HSE06 predicts that tetragonal HfAg in P4/nmm (sheared by +2.25% between the [100] and [001] axes) has a calculated bandgap of 0.00 eV. r2SCAN predicts that Nb2GaC MAX phase in P63/mmc (uniaxial [0001] strain of -0.5%) has a cell length a of 3.143 Å, a cell parameter along the c axis of 13.48 Å, a density of 7.702 g/cm3, a mean distance to the closest neighbouring atom of 2.343 Å, a shortest bond length from Ga to its first coordination sphere of 2.816 Å and a distance from gallium to the furthest atom in its first coordination sphere of 3.143 Å. As measured, unstrained Nb2GaC (Cr2AlC type, P63/mmc) has a = 3.131 Å. As measured, unstrained Nb2GaC (P63/mmc) has a density of 7.73 g/cm³ (theoretical density from lattice parameters). PBEsol predicts that RuPtCu2Al2 in Fmm2 has a V/N of 13.8 Å^3/atom. MACE-MPA-0+D3(BJ) (machine-learned potential) gives monoclinic Zr2SOH2Br2 in Pm a G_VRH of 31.54 GPa, a modulus of elasticity (Hill average) of 80.21 GPa and a ν (Hill average) of 0.272. HSE06 predicts that CoNi4Pd3 in Cmmm has a V/N of 13.2 Å^3/atom. r2SCAN gives monoclinic Zr3W3C5 in Cm (+1% biaxial strain parallel to (001)) a DOS near E_F (about ±0.4 eV) of 0.366 states/eV per atom, a total energy per atom referenced to zero strain of 3.297 meV atom⁻¹ and a mean in-plane stress σ_∥ (positive = tensile) of 4.318 GPa. PBEsol+DMFT gives monoclinic MnNi2 in P21/m (uniaxial [100] strain of +1.5%) a maximum PM-phase persistent d-shell moment of 3.099 Bohr magnetons and an instantaneous d-shell moment (maximum over sites) of 3.371 Bohr magnetons. mBEEF predicts that monoclinic TlVS2O8 in C2/m has a net magnetic moment μ of 0.17 μB/atom. r2SCAN gives tetragonal Ti4NiRh in P4/mmm (-1% biaxial strain parallel to (001)) (remark: doubtful: the average over energy may be far from the value at the Fermi level itself, and can even change the other way) a DOS near E_F (about ±0.2 eV) of 0.644 states/eV per atom. r2SCAN predicts that tetragonal FeCo2Ga3 in P4/mmm (+1% biaxial strain parallel to (001)) has a net magnetic moment μ of 0.45 μB/atom. LDA gives cubic Mn2PtIn in F-43m (keeping the Mn2CoIn lattice) a DOS near E_F (about ±0.2 eV) of 0.893 states/eV per atom, a mean Fermi speed of 2.005 10⁵ m/s, a spin polarization near E_F of -28.22 % and a largest on-site spin moment of 2.984 Bohr magnetons. PBEsol gives tetragonal ordered Sc0.25Ga0.5Al0.25N in I-4 a lowest q = 0 optical phonon frequency ν_opt (minus sign if imaginary) of 202.1 cm^-1, a mean electronic dielectric constant ε_∞ of 5.965, a long-wavelength refractive index n_∞ averaged over polarisation directions of 2.442 and a birefringence (n_e − n_o) of 0.008.